Simulation summary

Pb-substituted perovskite SrTiO3 (6 Pb on Sr sites per 8 formula units), single SQS, zero stress, space group P4mm, pseudocubic axes a ≤ b ≤ c
functional: DFT (PBEsol)
remark: not checked against measurements
lattice constant a: 3.884 Å
lattice constant b: 3.884 Å
unit-cell dimension c: 4.091 Å
formula unit volume Vfu: 61.71 Å3
mean metal–anion–metal bridging angle between octahedra: 168.1 °

silicon-doped, cation-deficient AlN, hexagonal BN-like polymorph with planarity enforced, 6.25% dopant and 2.08% compensating vacancies on cation sites, -1% biaxial strain relative to the wurtzite phase's (0001) plane, one Al44Si3N48 SQS cell
functional: DFT (PBEsol)
remark: not checked against measurements
a: 3.073 Å
cell length c: 4.485 Å

zb-GaN:Sr,Ge with Sr on 12.5% and Ge on 12.5% of cation sites, stress-free, Ga36Sr6Ge6N48 SQS supercell, one configuration
functional: DFT-LDA
remark: not checked against measurements
a: 4.570 Å

B1-phase ZnO with Li occupying 8.33% and B occupying 8.33% of cation sites, stress-free, Zn40Li4B4O48 SQS supercell, one configuration
functional: DFT-LDA
remark: not checked against measurements
a: 4.209 Å